First-principles data

rev-vdW-DF2 run on RhCl(PF₃)₂ on Si-precovered Rh(211) (4.5 Si/nm²), periodic surface cell of 1.78 square nanometres (remark: a bond is so stretched that an adsorbate may be little more than its pieces; it may split as it lands) finished: net Bader charge on the adsorbate = -0.64 e, work function change on adsorption = 0.02 eV, highest harmonic wavenumber of the adsorbate = 851 cm-1
r2SCAN run on Al3 Hf1 [I4/mmm, no. 139], freestanding NW (wire axis ∥ [100], D = 1.05 nm), D022 structure, 20 atoms per repeat unit (Al₁₅Hf₅), 300 K, current along the wire axis, projected onto atomic spheres (remark: partly reconstructed from the ideal cut) finished: share of the ballistic conductance (on the undercoordinated atoms) = 84.0 %